Simulation summary

Q: What does r²SCAN+rVV10 give for C₃H₄LiN₇O [P1̄] (300 K)?
A: The median lifetime (heat carriers along the worst direction) is 5.6 ps.

Q: What does r²SCAN give for NaPO₃ [P1̄] (300 K)?
A: The median lifetime (heat carriers along the best direction) is 1.6 ps.

Task: estimate the r²SCAN result for SrVHTeO6 [P21/c] (at 300 K).
Answer: median lifetime (heat carriers along the best direction) 4.5 ps

Task: estimate the r²SCAN+U result for eldfellite (NaFe(SO₄)₂) (300 K).
Answer: median lifetime (heat carriers along the worst direction) 1.6 ps